Relaxed structures from a DFT study of one HF molecule in amorphous GeS2

They can include metastable forms, forms that only their symmetry keeps from distorting, and reference structures, such as a clean host or a free molecule. Many lattices were held, and may come from another functional. Learned potentials proposed many of the starting structures, and made any amorphous part.

A cell of the film with one added HF (1 F, 34 Ge, 1 H and 68 S atoms), relaxed in r2SCAN+rVV10:
104
Lattice="14.6854 0.0583 -0.0755 0.0581 14.6414 -0.42 -0.0757 -0.42 13.9816" pbc="T T T"
Ge 13.596 11.742 -0.175
S 0.394 10.089 0.021
S 7.61 11.085 0.513
Ge 7.588 13.294 0.548
S 9.808 14.061 0.462
S 8.111 6.026 0.559
S 14.557 13.557 0.674
Ge 7.426 3.936 0.945
S 11.754 10.95 0.878
Ge 1.611 7.223 1.027
S 3.075 8.923 1.106
S 9.289 2.976 1.8
S 2.356 5.349 1.985
Ge 10.905 12.625 1.981
S 3.205 12.191 2.087
S 5.613 3.846 2.231
S 14.538 7.612 2.26
Ge 8.952 0.929 2.546
S 5.632 7.585 2.493
Ge 1.111 12.832 2.507
Ge 7.752 6.975 2.554
Ge 8.055 10.561 2.649
S 6.943 -0.012 2.654
S 9.197 8.661 2.746
Ge 2.473 10.197 2.834
S 12.214 14.015 3.07
Ge 0.647 5.74 3.383
S 0.424 10.912 3.43
S 13.926 4.095 3.595
S 9.498 11.994 3.564
S 6.243 10.99 3.834
S 0.864 0.16 3.99
S 4.627 14.193 4.089
Ge 6.499 4.318 4.212
S 8.352 5.548 4.164
Ge 5.41 8.953 4.246
Ge 10.5 0.574 4.438
F 12.823 7.166 4.47
S 3.268 9.306 4.729
S 7.215 2.404 5.14
S 11.468 2.43 5.15
H 13.253 7.73 5.165
Ge 2.641 0.346 5.3
S 4.892 5.273 5.436
S 1.197 6.018 5.532
Ge 5.293 1.352 5.637
S 3.36 2.471 5.569
Ge 14.2 4.626 5.749
S 6.56 8.516 6.076
S 11.85 11.66 6.237
S 9.693 -0.115 6.403
S 10.359 8.321 6.475
S 14.096 8.735 6.565
S 12.312 5.36 6.673
Ge 6.179 6.438 6.825
S 0.204 2.739 6.889
S 2.218 14.132 6.872
Ge 12.227 9.558 7.006
Ge 11.275 1.329 7.113
S 8.185 5.632 7.384
S 4.811 11.657 7.384
S 13.182 0.233 7.534
S 5.898 0.577 7.621
Ge 4.289 13.825 7.689
S 8.654 11.114 7.755
Ge 12.537 12.904 7.909
S 3.109 10.938 8.279
Ge 9.599 9.174 8.358
S 14.579 12.177 8.566
S 10.51 2.648 8.7
Ge 11.902 4.416 8.655
S 5.35 6.607 8.889
Ge 0.662 3.426 8.95
S 2.244 5.022 9.064
S 11.618 9.658 9.271
Ge 7.535 6.34 9.384
S 11.046 13.612 9.432
Ge 9.198 12.388 9.46
S 7.452 13.773 9.624
S 10.753 5.962 9.698
Ge 12.71 7.337 9.771
S 4.082 14.02 9.916
S 1.521 1.631 9.975
S 5.123 2.907 9.99
S 8.326 8.341 9.984
S 13.616 4.199 10.068
Ge 3.552 11.885 10.277
S 0.511 9.1 10.354
Ge 3.348 4.042 10.742
Ge 0.094 11.278 10.686
S 5.351 10.754 11.015
S 8.04 4.975 11.068
Ge 6.884 12.34 11.226
S 8.901 11.381 11.464
Ge 6.121 4.034 11.615
S 1.9 2.647 11.73
S 12.935 11.879 11.751
S 1.891 12.087 11.758
S 12.456 7.719 12.11
S 4.414 5.357 12.222
Ge 14.538 8.312 12.268
S 1.188 6.494 12.826
S 6.288 13.677 12.93
S 6.765 2.46 13.082

A cell of the film with one added HF (1 F, 34 Ge, 1 H and 68 S atoms), relaxed in r2SCAN+rVV10:
104
Lattice="14.6854 0.0583 -0.0755 0.0581 14.6414 -0.42 -0.0757 -0.42 13.9816" pbc="T T T"
Ge 13.559 11.64 -0.122
S 0.481 10.089 0.033
S 9.994 13.18 0.002
S 14.532 13.55 0.476
Ge 7.824 13.442 0.557
S 7.93 6.368 0.668
S 6.952 11.388 0.83
Ge 1.696 7.363 1.145
Ge 7.605 4.214 1.189
S 3.105 9.066 1.171
S 12.041 10.715 1.206
Ge 9.649 1.324 1.889
Ge 10.911 12.506 1.927
S 3.188 12.332 2.017
S 2.425 5.539 2.226
S 14.512 7.743 2.247
S 5.623 4.062 2.265
S 7.533 0.41 2.436
S 9.306 3.58 2.382
Ge 1.065 12.969 2.359
Ge 7.655 7.243 2.69
S 5.538 7.853 2.705
Ge 7.851 10.811 2.782
S 9.056 8.936 2.889
Ge 2.486 10.392 2.884
S 12.247 13.797 3.102
Ge 0.586 5.898 3.411
S 0.402 11.068 3.359
S 13.919 4.206 3.522
S 9.441 12.136 3.557
S 4.682 0.098 3.744
S 0.893 0.309 3.811
Ge 10.546 0.647 4.22
Ge 6.399 4.49 4.279
S 6.255 11.154 4.301
S 8.137 5.899 4.393
Ge 5.344 9.14 4.498
S 3.158 9.499 4.818
Ge 2.804 0.295 4.949
S 11.914 2.257 5.1
F 13.115 8.367 5.224
S 7.192 2.667 5.289
Ge 5.389 1.385 5.425
H 13.859 7.761 5.375
S 4.666 5.313 5.472
S 0.763 6.342 5.631
Ge 14.031 4.628 5.701
S 3.374 2.253 5.907
S 2.525 13.425 6.123
S 12.09 11.232 6.175
S 9.833 -0.023 6.368
S 6.295 8.51 6.41
S 12.07 5.297 6.463
S 10.163 8.1 6.606
S 0.15 2.758 6.784
Ge 5.893 6.382 6.95
Ge 11.548 1.212 6.993
S 6.136 0.049 7.056
Ge 11.97 9.298 7.254
Ge 4.431 13.518 7.293
S 13.373 -0.077 7.423
S 7.876 5.498 7.545
S 8.622 11.136 7.471
S 4.973 11.353 7.559
Ge 12.582 12.697 7.828
S 13.599 8.039 8.155
Ge 9.15 9.146 8.285
S 3.137 10.855 8.325
Ge 12.04 4.498 8.537
S 14.458 11.637 8.495
S 11.06 2.529 8.791
Ge 0.716 3.375 8.846
S 2.622 4.513 8.923
S 5.047 6.474 9.038
Ge 9.06 12.379 9.267
S 11.044 13.425 9.281
S 11.108 9.704 9.422
S 7.38 13.811 9.447
S 4.008 14.147 9.427
Ge 7.219 6.291 9.498
S 13.909 4.788 9.718
S 10.754 5.98 9.657
Ge 12.199 7.672 9.845
S 1.02 1.44 9.905
S 7.924 8.378 9.938
S 5.554 2.581 10.107
Ge 3.464 12.126 10.171
S 1.082 9.178 10.548
Ge 3.576 3.483 10.662
Ge 0.159 11.259 10.735
S 5.151 11.056 11.18
S 8.746 11.309 11.202
Ge 6.843 12.5 11.194
S 7.922 5.202 11.279
S 1.96 2.213 11.565
S 1.759 12.543 11.581
S 12.901 11.581 11.726
Ge 6.274 3.814 11.816
S 12.728 7.656 11.985
S 4.326 4.794 12.325
Ge 0.176 8.27 12.327
S 6.596 13.909 12.867
S 1.288 6.439 12.966
S 7.247 2.534 13.345

A cell of the film with one added HF (1 F, 34 Ge, 1 H and 68 S atoms), relaxed in r2SCAN+rVV10:
104
Lattice="14.6854 0.0583 -0.0755 0.0581 14.6414 -0.42 -0.0757 -0.42 13.9816" pbc="T T T"
Ge 13.577 11.759 -0.192
S 0.376 10.108 0.022
S 9.817 14.1 0.45
S 7.58 11.135 0.516
Ge 7.59 13.346 0.526
S 8.164 6.059 0.582
S 14.548 13.573 0.649
S 11.724 10.972 0.849
Ge 7.518 3.959 0.983
Ge 1.573 7.221 1.021
S 3.041 8.913 1.099
S 9.358 3.024 1.901
S 2.353 5.323 1.907
Ge 10.902 12.648 1.968
S 3.2 12.191 2.056
S 5.663 3.878 2.214
S 14.546 7.588 2.327
S 5.633 7.614 2.494
Ge 1.108 12.845 2.476
S 6.95 0.062 2.616
Ge 8.981 0.956 2.556
Ge 7.756 7.012 2.562
Ge 8.036 10.606 2.648
S 9.187 8.711 2.743
Ge 2.464 10.207 2.826
S 12.226 14.013 3.064
Ge 0.714 5.693 3.38
S 0.419 10.936 3.42
S 9.482 12.041 3.551
S 13.934 4.119 3.658
S 0.87 0.18 3.947
S 6.237 11.01 3.86
S 4.63 14.216 4.031
Ge 6.511 4.337 4.213
S 8.347 5.599 4.188
Ge 5.406 8.967 4.259
Ge 10.52 0.573 4.446
S 3.259 9.319 4.721
S 7.22 2.42 5.139
S 11.5 2.429 5.141
Ge 2.644 0.351 5.262
S 4.889 5.277 5.426
S 3.357 2.477 5.549
S 1.293 6.014 5.498
Ge 5.291 1.361 5.603
Ge 14.278 4.667 5.815
S 6.516 8.523 6.114
S 11.849 11.63 6.201
S 9.718 -0.101 6.415
S 14.063 8.75 6.385
S 10.325 8.3 6.476
S 12.317 5.361 6.618
Ge 6.159 6.43 6.843
S 2.216 14.11 6.818
S 0.238 2.788 6.983
Ge 12.209 9.522 6.969
Ge 11.312 1.341 7.11
S 8.168 5.623 7.392
S 4.812 11.644 7.355
S 13.202 0.211 7.514
H 14.553 7.297 7.546
S 5.891 0.566 7.581
Ge 4.283 13.813 7.646
S 8.63 11.117 7.735
Ge 12.533 12.88 7.874
F 0.252 6.469 8.119
S 3.106 10.927 8.242
Ge 9.571 9.181 8.35
S 14.57 12.147 8.541
Ge 11.913 4.478 8.641
S 10.559 2.677 8.689
S 5.337 6.559 8.915
Ge 0.669 3.473 9.059
S 2.345 4.942 9.245
S 11.596 9.682 9.237
Ge 7.527 6.323 9.399
Ge 9.189 12.393 9.437
S 11.042 13.61 9.39
S 7.446 13.782 9.6
S 10.704 5.978 9.688
Ge 12.637 7.368 9.846
S 4.065 14.018 9.871
S 1.399 1.588 10.034
S 8.293 8.347 9.971
S 5.219 2.78 10.081
S 13.591 4.29 10.102
Ge 3.539 11.884 10.238
S 0.465 9.086 10.362
Ge 0.076 11.272 10.67
Ge 3.412 3.855 10.854
S 5.341 10.764 10.989
S 8.062 4.981 11.091
Ge 6.874 12.349 11.203
S 8.892 11.392 11.444
Ge 6.195 3.959 11.677
S 12.923 11.897 11.732
S 1.883 12.082 11.725
S 1.927 2.485 11.814
S 12.38 7.791 12.171
S 4.447 5.183 12.349
Ge 14.484 8.329 12.285
S 1.104 6.487 12.835
S 6.282 13.698 12.899
S 6.973 2.429 13.126

A cell of the film with one added HF (1 F, 34 Ge, 1 H and 68 S atoms), relaxed in r2SCAN+rVV10:
104
Lattice="14.6854 0.0583 -0.0755 0.0581 14.6414 -0.42 -0.0757 -0.42 13.9816" pbc="T T T"
Ge 13.61 11.773 -0.215
S 0.342 10.073 0.071
S 9.802 14.132 0.434
S 7.565 11.157 0.492
Ge 7.584 13.366 0.514
S 8.103 6.077 0.566
S 14.589 13.592 0.615
S 11.725 11.02 0.8
Ge 7.424 3.989 0.964
Ge 1.568 7.241 1.14
S 3.038 8.931 1.121
S 9.295 3.043 1.815
Ge 10.903 12.682 1.934
S 2.371 5.365 2.056
S 3.225 12.221 2.062
S 5.611 3.904 2.248
Ge 8.957 0.988 2.535
S 5.617 7.638 2.499
S 14.604 7.664 2.512
Ge 1.13 12.875 2.468
S 6.937 0.067 2.617
Ge 7.737 7.033 2.554
Ge 8.039 10.623 2.618
S 9.184 8.723 2.691
Ge 2.479 10.244 2.841
S 12.227 14.06 3.015
S 0.431 10.981 3.427
Ge 0.744 5.745 3.536
S 9.492 12.054 3.517
S 13.93 4.177 3.72
S 6.251 11.034 3.843
S 0.892 0.199 3.962
S 4.654 14.23 4.113
Ge 6.494 4.376 4.229
S 8.337 5.624 4.181
Ge 5.402 9.001 4.257
Ge 10.521 0.605 4.418
S 3.264 9.366 4.742
S 7.218 2.459 5.142
S 11.542 2.409 5.186
Ge 2.653 0.369 5.302
S 4.87 5.313 5.446
Ge 5.294 1.41 5.646
S 3.348 2.506 5.556
S 1.348 5.92 5.674
Ge 14.285 4.607 5.887
S 13.786 8.451 5.885
S 6.538 8.554 6.093
S 11.868 11.58 6.109
S 9.728 -0.144 6.365
S 10.185 8.254 6.377
Ge 12.134 9.404 6.739
S 12.434 5.411 6.819
Ge 6.136 6.483 6.85
S 2.24 14.154 6.878
S 0.188 2.679 7.005
Ge 11.337 1.245 7.115
H 0.74 8.557 7.141
S 8.115 5.615 7.421
S 4.905 11.732 7.352
S 13.227 0.104 7.509
S 5.893 0.687 7.647
F 1.583 8.532 7.613
S 8.701 11.07 7.735
Ge 4.325 13.877 7.683
Ge 12.559 12.755 7.832
S 3.215 10.953 8.214
Ge 9.609 9.112 8.318
S 14.549 11.854 8.429
S 10.529 2.559 8.692
Ge 11.901 4.339 8.714
S 5.311 6.688 8.917
Ge 0.63 3.363 9.076
S 11.722 9.517 9.062
S 2.143 5.022 9.201
Ge 7.486 6.367 9.411
Ge 9.234 12.341 9.442
S 11.108 13.517 9.37
S 7.508 13.753 9.569
S 10.745 5.908 9.715
Ge 12.729 7.239 9.794
S 4.142 14.031 9.915
S 5.074 2.954 10.047
S 8.387 8.326 10.002
S 1.544 1.586 10.077
S 13.553 4.055 10.191
Ge 3.595 11.888 10.226
S 0.608 8.981 10.446
Ge 0.128 11.164 10.629
Ge 3.292 4.043 10.847
S 5.383 10.768 11.012
S 7.987 5.024 11.11
Ge 6.913 12.359 11.197
S 8.923 11.387 11.466
Ge 6.075 4.08 11.669
S 12.975 11.822 11.678
S 1.886 12.102 11.654
S 1.903 2.593 11.843
S 12.377 7.784 12.082
S 4.36 5.379 12.306
Ge 14.479 8.292 12.325
S 6.312 13.735 12.868
S 1.005 6.412 12.988
S 6.748 2.501 13.115

A cell of the film with one added HF (1 F, 34 Ge, 1 H and 68 S atoms), relaxed in r2SCAN+rVV10:
104
Lattice="14.6854 0.0583 -0.0755 0.0581 14.6414 -0.42 -0.0757 -0.42 13.9816" pbc="T T T"
Ge 13.599 11.774 -0.186
S 0.364 10.098 0.073
S 7.595 11.151 0.496
Ge 7.604 13.359 0.524
S 9.829 14.122 0.457
S 8.137 6.063 0.55
S 14.572 13.592 0.649
S 11.736 11.003 0.849
Ge 7.483 3.971 0.965
S 3.042 8.945 1.143
Ge 1.568 7.261 1.165
S 9.341 3.034 1.843
Ge 10.912 12.673 1.974
S 2.38 5.392 2.089
S 3.216 12.225 2.083
S 5.652 3.88 2.226
Ge 7.759 7.019 2.538
S 5.637 7.623 2.484
S 14.602 7.682 2.538
Ge 1.121 12.878 2.493
S 6.959 0.068 2.622
Ge 8.983 0.978 2.554
Ge 8.055 10.611 2.623
S 9.203 8.711 2.694
Ge 2.477 10.248 2.867
S 12.235 14.047 3.062
S 0.435 10.984 3.465
S 9.494 12.043 3.547
Ge 0.76 5.779 3.576
S 13.952 4.207 3.755
S 6.255 11.015 3.835
S 0.89 0.213 3.967
S 4.651 14.234 4.082
Ge 6.519 4.358 4.215
S 8.355 5.617 4.174
Ge 5.421 8.979 4.248
Ge 10.531 0.606 4.45
S 3.283 9.342 4.747
S 7.232 2.446 5.147
S 11.536 2.43 5.194
Ge 2.659 0.376 5.293
S 4.894 5.296 5.427
Ge 5.305 1.394 5.634
S 3.366 2.505 5.565
S 1.361 5.954 5.715
Ge 14.297 4.637 5.922
S 6.55 8.533 6.089
S 11.885 11.598 6.153
S 14.015 8.554 6.271
S 9.726 -0.115 6.401
S 10.291 8.278 6.403
S 12.431 5.433 6.819
Ge 6.161 6.454 6.84
Ge 12.239 9.44 6.837
S 2.238 14.15 6.862
S 0.21 2.709 7.033
Ge 11.331 1.289 7.138
S 8.145 5.628 7.428
S 4.851 11.688 7.364
S 13.218 0.156 7.54
S 5.905 0.632 7.623
S 8.694 11.095 7.714
Ge 4.314 13.852 7.676
Ge 12.549 12.802 7.857
S 3.144 10.966 8.245
Ge 9.618 9.14 8.307
S 14.573 12.007 8.502
S 10.536 2.612 8.716
Ge 11.9 4.399 8.735
S 5.317 6.651 8.9
Ge 0.629 3.388 9.107
S 2.199 5.004 9.228
S 11.669 9.598 9.154
Ge 7.498 6.39 9.418
Ge 9.217 12.352 9.432
S 11.082 13.548 9.387
S 7.482 13.755 9.579
S 10.732 5.958 9.731
Ge 12.698 7.338 9.799
S 4.113 14.036 9.904
S 5.119 2.915 10.043
S 8.339 8.379 9.962
S 1.514 1.586 10.091
S 13.57 4.142 10.203
Ge 3.575 11.898 10.254
S 0.556 9.033 10.437
Ge 0.109 11.224 10.665
Ge 3.337 3.988 10.849
S 5.36 10.767 11.01
S 8.028 4.992 11.079
Ge 6.901 12.346 11.199
S 8.912 11.382 11.451
Ge 6.156 4.005 11.669
S 12.954 11.858 11.722
S 1.889 12.101 11.71
S 1.934 2.568 11.857
F 6.091 7.723 11.891
H 5.395 7.086 12.003
S 12.388 7.791 12.127
Ge 14.484 8.308 12.34
S 4.399 5.23 12.416
S 6.316 13.716 12.885
S 1.035 6.439 13.003
S 6.863 2.448 13.113

A cell of the film with one added HF (1 F, 34 Ge, 1 H and 68 S atoms), relaxed in r2SCAN+rVV10:
104
Lattice="14.6854 0.0583 -0.0755 0.0581 14.6414 -0.42 -0.0757 -0.42 13.9816" pbc="T T T"
Ge 13.573 11.761 -0.199
S 0.34 10.087 0.055
S 9.795 14.116 0.439
S 7.546 11.143 0.488
Ge 7.571 13.351 0.515
S 8.186 6.061 0.605
S 14.54 13.581 0.639
S 11.707 10.996 0.836
Ge 7.43 3.967 0.95
Ge 1.573 7.266 1.127
S 3.046 8.951 1.11
S 9.292 3.03 1.815
Ge 10.886 12.671 1.956
S 2.373 5.393 2.054
S 3.194 12.227 2.064
S 5.613 3.92 2.226
Ge 8.949 0.971 2.536
S 5.621 7.627 2.482
S 14.612 7.697 2.504
Ge 1.098 12.873 2.479
S 6.926 0.063 2.611
Ge 7.741 7.037 2.584
Ge 8.016 10.625 2.617
S 9.175 8.73 2.724
Ge 2.46 10.243 2.836
S 12.207 14.05 3.038
S 0.416 10.972 3.437
Ge 0.748 5.783 3.534
S 9.462 12.056 3.531
S 13.922 4.224 3.701
S 6.222 11.026 3.838
S 0.859 0.206 3.958
S 4.617 14.238 4.057
Ge 6.486 4.363 4.223
S 8.336 5.606 4.189
Ge 5.392 8.986 4.249
Ge 10.504 0.608 4.428
S 3.25 9.336 4.726
S 7.198 2.442 5.133
S 11.513 2.43 5.166
Ge 2.628 0.368 5.284
S 4.868 5.299 5.443
Ge 5.275 1.383 5.628
S 3.336 2.494 5.581
S 1.34 5.946 5.677
Ge 14.268 4.636 5.871
S 6.538 8.534 6.076
S 11.856 11.607 6.133
S 13.975 8.556 6.204
S 9.701 -0.111 6.38
S 10.256 8.278 6.389
S 12.408 5.434 6.78
Ge 12.208 9.444 6.798
S 2.213 14.111 6.84
Ge 6.14 6.464 6.85
S 0.163 2.692 6.963
Ge 11.308 1.293 7.114
S 8.125 5.63 7.431
S 4.829 11.657 7.362
S 13.193 0.156 7.521
S 5.885 0.597 7.605
S 8.672 11.091 7.714
Ge 4.289 13.822 7.66
Ge 12.524 12.804 7.842
Ge 9.605 9.141 8.301
S 3.126 10.935 8.251
S 14.549 12.01 8.488
S 10.51 2.62 8.683
Ge 11.891 4.396 8.698
S 5.305 6.672 8.912
Ge 0.614 3.358 9.036
S 2.181 4.968 9.14
S 11.667 9.593 9.122
Ge 7.488 6.4 9.417
Ge 9.197 12.351 9.432
S 11.059 13.55 9.375
S 7.454 13.743 9.573
S 10.732 5.955 9.704
Ge 12.7 7.328 9.759
S 4.094 14.015 9.888
S 1.496 1.562 10.031
S 5.107 2.912 10.012
S 8.356 8.371 9.981
S 13.564 4.114 10.151
Ge 3.556 11.881 10.254
S 0.554 9.04 10.412
Ge 0.09 11.225 10.652
Ge 3.31 3.992 10.798
S 5.339 10.752 11.027
S 7.994 5.023 11.098
Ge 6.88 12.337 11.198
S 8.895 11.379 11.451
Ge 6.085 4.061 11.631
S 12.93 11.846 11.708
S 1.866 12.105 11.702
S 1.902 2.562 11.789
S 12.382 7.789 12.082
S 4.353 5.339 12.261
Ge 14.477 8.305 12.309
F 6.736 7.82 12.7
S 6.295 13.72 12.873
S 1.023 6.437 12.97
S 6.772 2.493 13.092
H 7.108 7.07 13.138

A cell of the film with one added HF (1 F, 34 Ge, 1 H and 68 S atoms), relaxed in r2SCAN+rVV10:
104
Lattice="13.7177 0.3392 -0.3942 0.3244 13.7285 0.0822 -0.3886 0.0841 14.7193" pbc="T T T"
Ge 4.333 10.22 -0.042
S 10.057 8.089 0.108
S 12.775 10.094 0.086
S 13.081 2.558 0.15
S 2.195 10.747 0.265
Ge 4.951 7.482 0.409
S 2.896 6.57 0.624
S 6.869 6.403 0.732
S 10.315 4.49 0.906
Ge 8.662 13.225 0.932
Ge 8.627 3.088 1.217
S 13.027 6.649 1.293
S 9.391 11.219 1.343
S 2.5 0.423 1.43
S 9.92 1.079 1.413
S 4.477 3.472 1.429
Ge 11.888 8.579 1.373
S 6.473 0.461 1.616
S 5.165 9.228 1.778
S 13.233 13.038 2.137
Ge 0.393 1.071 2.332
Ge 3.384 5.208 2.291
S 11.167 3.931 2.677
S 7.61 3.687 3.095
H 2.916 12.838 3.205
Ge 11.591 13.818 3.293
S 1.625 4.357 3.378
S 9.289 6.839 3.35
S 11.783 9.306 3.48
Ge 0.384 6.188 3.641
S 4.868 6.167 3.668
Ge 6.397 0.297 3.828
Ge 9.431 4.706 3.918
F 2.784 12.381 4.032
S 4.587 1.537 4.147
S 1.569 8.02 4.123
S 6.201 11.89 4.168
S 10.462 12.146 4.213
S 11.842 1.717 4.625
Ge 11.046 7.5 4.555
S 12.73 6.083 4.968
Ge 3.544 7.419 5.004
S 8.047 1.111 5.101
S 3.908 9.673 5.301
Ge 9.423 13.042 5.969
S 9.661 4.389 6.108
S 6.805 6.847 6.226
S 0.217 12.08 6.245
Ge 12.37 0.419 6.377
Ge 4.614 1.749 6.351
Ge 6.214 11.853 6.374
S 10.185 8.077 6.529
S 2.458 2.195 6.641
S 6.084 3.413 6.833
S 3.301 6.224 6.883
Ge 8.846 6.324 6.943
S 8.313 11.424 7.03
S 4.888 10.132 7.05
Ge 5.373 5.483 7.311
S 10.824 13.652 7.558
S 5.838 13.763 7.57
S 13.306 1.706 7.935
Ge 0.943 11.549 8.287
Ge 1.802 1.046 8.436
S 1.469 9.39 8.396
S 2.79 12.681 8.77
S 13.42 5.022 9.018
S 10.374 3.156 9.124
S 9.055 6.313 9.157
S 5.367 5.905 9.508
S 12.023 8.437 9.52
S 13.13 11.958 9.542
S 2.663 2.308 10.039
Ge 0.025 9.495 10.108
Ge 7.375 5.238 10.205
S 7.139 3.018 10.41
Ge 12.044 3.911 10.38
Ge 13.031 6.684 10.452
S 9.453 13.729 10.483
Ge 9.198 2.211 10.745
S 12.965 2.05 11.186
S 1.311 7.043 11.615
S 11.663 5.573 11.835
S 0.914 9.008 12.094
Ge 2.293 1.647 12.157
S 7.888 6.208 12.173
S 9.622 10.683 12.257
Ge 9.811 12.896 12.517
S 1.646 13.406 12.59
S 4.515 5.184 12.712
S 9.889 2.816 12.769
S 4.317 1.64 13.124
Ge 11.821 1.728 13.101
Ge 11.313 9.028 13.079
S 1.512 3.466 13.228
S 4.347 8.666 13.208
S 11.794 13.247 13.418
S 7.916 13.585 13.488
Ge 6.513 5.231 13.623
Ge 3.594 3.571 13.97
S 6.944 3.085 14.143
S 4.751 12.267 14.137
Ge 8.168 10.053 14.242
Ge 2.606 12.865 14.539

A cell of the film with one added HF (1 F, 34 Ge, 1 H and 68 S atoms), relaxed in r2SCAN+rVV10:
104
Lattice="13.7177 0.3392 -0.3942 0.3244 13.7285 0.0822 -0.3886 0.0841 14.7193" pbc="T T T"
S 10.052 8.073 0.11
S 12.775 10.076 0.119
S 13.066 2.561 0.15
S 2.171 10.772 0.207
Ge 4.923 7.49 0.395
S 2.87 6.574 0.625
S 6.845 6.415 0.734
S 10.313 4.495 0.905
Ge 8.673 13.211 0.924
Ge 8.63 3.09 1.209
S 13.024 6.638 1.316
S 9.395 11.208 1.346
S 2.539 0.441 1.377
S 9.928 1.075 1.397
S 4.47 3.485 1.444
Ge 11.869 8.561 1.396
S 6.47 0.426 1.599
S 5.134 9.249 1.746
S 13.291 13.053 2.117
Ge 0.477 1.077 2.285
Ge 3.37 5.222 2.295
S 11.164 3.932 2.677
S 7.607 3.675 3.086
Ge 11.642 13.848 3.252
S 1.626 4.368 3.405
S 9.282 6.83 3.373
S 11.756 9.291 3.499
Ge 0.369 6.189 3.668
S 4.86 6.197 3.66
Ge 6.394 0.261 3.807
Ge 9.424 4.694 3.92
S 1.555 8.027 4.142
S 4.579 1.486 4.15
S 6.165 11.86 4.172
S 10.551 12.16 4.182
S 11.899 1.742 4.598
Ge 11.027 7.497 4.601
S 12.721 6.082 4.997
Ge 3.527 7.412 5.015
S 8.062 1.073 5.059
S 3.885 9.667 5.38
Ge 9.467 13.019 5.927
S 9.641 4.338 6.104
S 6.781 6.814 6.237
H 12.519 10.932 6.15
S 0.288 12.108 6.274
Ge 12.388 0.459 6.366
Ge 4.645 1.723 6.351
Ge 6.262 11.831 6.375
F 11.932 10.268 6.505
S 2.484 2.178 6.629
S 10.144 8.023 6.575
S 6.094 3.399 6.806
S 3.277 6.19 6.875
Ge 8.82 6.267 6.946
S 8.371 11.383 6.974
S 4.939 10.115 7.086
Ge 5.35 5.454 7.312
S 10.85 13.653 7.528
S 5.889 13.744 7.57
S 13.322 1.715 7.943
S 1.497 9.421 8.438
Ge 1.002 11.581 8.356
Ge 1.825 1.085 8.451
S 2.841 12.724 8.794
S 13.374 5.043 9.004
S 10.36 3.128 9.114
S 9.017 6.263 9.16
S 5.327 5.841 9.514
S 11.993 8.461 9.475
S 13.149 12.001 9.556
S 2.658 2.368 10.041
Ge -0.013 9.515 10.1
Ge 7.344 5.193 10.212
S 7.122 2.973 10.418
Ge 12.011 3.925 10.373
Ge 12.979 6.708 10.433
S 9.463 13.702 10.472
Ge 9.191 2.184 10.739
S 12.964 2.082 11.183
S 1.252 7.058 11.623
S 11.612 5.593 11.815
S 0.852 9.024 12.098
Ge 2.294 1.668 12.152
S 7.864 6.186 12.169
S 9.643 10.666 12.265
Ge 9.828 12.88 12.51
S 1.652 13.424 12.537
S 4.497 5.186 12.727
S 9.878 2.801 12.76
S 4.318 1.656 13.116
Ge 11.822 1.733 13.095
Ge 11.333 9.015 13.098
S 1.501 3.47 13.239
S 4.314 8.653 13.184
S 11.812 13.246 13.403
S 7.933 13.577 13.479
Ge 6.495 5.23 13.633
Ge 3.58 3.571 13.986
S 6.934 3.082 14.149
S 4.741 12.26 14.075
Ge 8.173 10.042 14.243
Ge 2.604 12.888 14.5
Ge 3.916 10.312 14.633

A cell of the film with one added HF (1 F, 34 Ge, 1 H and 68 S atoms), relaxed in r2SCAN+rVV10:
104
Lattice="13.7177 0.3392 -0.3942 0.3244 13.7285 0.0822 -0.3886 0.0841 14.7193" pbc="T T T"
S 10.069 8.086 0.114
S 12.791 10.087 0.108
S 13.078 2.553 0.157
S 2.193 10.766 0.185
Ge 4.93 7.489 0.397
S 2.879 6.576 0.618
S 6.853 6.417 0.728
S 10.311 4.492 0.906
Ge 8.66 13.215 0.933
Ge 8.622 3.092 1.216
S 13.03 6.642 1.316
S 9.405 11.215 1.342
S 2.526 0.422 1.387
S 9.907 1.08 1.414
S 4.468 3.484 1.435
Ge 11.894 8.573 1.391
S 6.45 0.408 1.614
S 5.136 9.252 1.753
S 13.233 13.032 2.126
Ge 0.448 1.038 2.301
Ge 3.381 5.227 2.296
H 2.248 10.976 2.337
S 11.161 3.928 2.678
S 7.6 3.689 3.092
F 2.272 11.08 3.282
Ge 11.604 13.828 3.282
S 1.637 4.364 3.395
S 9.286 6.835 3.354
S 11.778 9.303 3.496
Ge 0.388 6.188 3.666
S 4.866 6.218 3.654
Ge 6.37 0.253 3.826
Ge 9.424 4.701 3.918
S 1.566 8.029 4.113
S 4.56 1.488 4.155
S 6.138 11.857 4.209
S 10.478 12.153 4.205
S 11.865 1.726 4.612
Ge 11.04 7.494 4.564
S 12.727 6.078 4.984
Ge 3.532 7.436 5.019
S 8.023 1.09 5.082
S 3.85 9.682 5.46
Ge 9.433 13.045 5.957
S 9.658 4.378 6.108
S 6.8 6.83 6.22
S 0.228 12.078 6.227
Ge 12.384 0.423 6.363
Ge 4.629 1.733 6.355
Ge 6.235 11.833 6.413
S 10.175 8.064 6.537
S 2.472 2.189 6.64
S 6.095 3.405 6.803
S 3.288 6.18 6.863
Ge 8.838 6.309 6.946
S 8.345 11.419 7.027
S 4.974 10.078 7.133
Ge 5.365 5.464 7.3
S 10.832 13.67 7.541
S 5.848 13.754 7.592
S 13.317 1.695 7.935
Ge 0.947 11.542 8.274
Ge 1.812 1.037 8.429
S 1.452 9.378 8.387
S 2.802 12.668 8.748
S 13.396 5.028 9.006
S 10.363 3.146 9.118
S 9.039 6.301 9.159
S 5.35 5.876 9.5
S 11.997 8.449 9.518
S 13.13 11.967 9.524
S 2.67 2.318 10.018
Ge 0.006 9.499 10.095
Ge 7.361 5.22 10.203
S 7.131 3 10.408
Ge 12.027 3.914 10.373
Ge 13.005 6.689 10.439
S 9.456 13.718 10.48
Ge 9.194 2.2 10.743
S 12.959 2.062 11.182
S 1.288 7.043 11.601
S 11.643 5.577 11.825
Ge 2.299 1.66 12.132
S 0.896 9.008 12.08
S 7.871 6.199 12.169
S 9.642 10.676 12.265
Ge 9.819 12.891 12.516
S 1.659 13.411 12.528
S 4.501 5.186 12.716
S 9.88 2.812 12.766
S 4.318 1.653 13.111
Ge 11.82 1.736 13.102
Ge 11.335 9.024 13.093
S 1.502 3.462 13.218
S 4.338 8.659 13.184
S 11.801 13.251 13.414
S 7.922 13.579 13.486
Ge 6.498 5.231 13.625
Ge 3.579 3.572 13.976
S 6.933 3.085 14.148
S 4.757 12.269 14.065
Ge 8.182 10.048 14.244
Ge 2.622 12.91 14.488
Ge 3.962 10.315 14.629
